First-principles data

According to hybrid DFT (HSE06), Co on Hf's site in monoclinic HfO2 [P21/c] (charge -1, spin 2, about C1 symmetry, nucleus: Hf with 7 O at 2.04 to 2.26 Å, 3.81 Å from the atom with the most spin) (remark: hardly checked against measurements for such a metal; the isotropic part lacks core polarization) has an isotropic ¹⁷⁷Hf hyperfine coupling a of 6.15 MHz and an axial ¹⁷⁷Hf hyperfine coupling b (A∥ = a + 2b) of 0.53 MHz. At the PBEsol ΔSCF on r2SCAN+rVV10 geometries level, a surface Mo atom (bonded to O and 10 Mo, and to O of the adsorbate; 1.1 Å below the adsorbate-free surface's top heavy atom) beside intact adsorbed iPrOH on p(2×1)-O/Mo(110) (0.5 ML, threefold hollow) (coverage 0.89 per nm²) shows a core-level Mo 3d5/2 binding energy (from the Fermi level, calibrated to one measured line) of 228.15 eV and a core-level Mo 3d5/2 binding-energy shift (relative to the substrate's own line) of 0.25 eV. At the PBEsol on r2SCAN geometries level, the model's only Mo atom bonded to eight Mo, two Al and one O in the electrode in a stack of pair of Mo(110) electrodes separated by amorphous Al2O3 (remark: atoms' shifts narrowly missed their lab check; one small model of the interface; the stack has a lower, rebuilt form) shows an initial-state Mo 3d binding-energy shift (relative to the mean line inside the electrode) of 0.01 eV. At the DFT (r2SCAN) level, an O atom (bonded to 2 In, 1 Ga and 2 Zn; to 2 In, 1 Ga and 1 Zn without the defect; 3.22 Å from the defect) at interstitial H (charge -1; as H on metal; nearest metals Zn at 1.6 Å, Zn at 1.8 Å, In at 2.7 Å, Zn at 3.2 Å and Zn at 3.6 Å) in non-crystalline InGaZnO4 formed by cooling at 270 kelvin per picosecond (remark: such values missed their lab check; a learned potential made the glass; the structure isn't a minimum in HSE06; usually not the lowest form at this charge) shows a quadrupole coupling C_Q of ¹⁷O of 2.63 MHz and a field-gradient asymmetry η of 0.40.